cadmium sulfide (10-10)–Zr5Si3 interface; r2SCAN meta-GGA; interfacial energy -0.396 J m-2
β-PbF2(111)/triclinic HZO(001) [baddeleyite (001)] interface; r2SCAN+rVV10; work per unit area to separate the interface into two free surfaces 1.56 J m-2; shortest film–substrate distance 2.13 Å; dipole-induced potential shift at the interface -1.44 eV
rock-salt magnesium oxide (100)/orthorhombic LaOS(110) interface, fit 2; r2SCAN+rVV10; work per unit area to separate the interface into two free surfaces 0.559 J m-2; shortest film–substrate distance 2.56 Å; dipole-induced potential shift at the interface -0.226 eV
Pm-3m SrTiO3(100) on I4/mmm BaO2(001); r2SCAN+rVV10 with HSE06 band edges; valence band discontinuity ΔE_v (positive if higher in SrTiO3) -0.613 eV; conduction band discontinuity ΔE_c (positive if higher in SrTiO3) -1.13 eV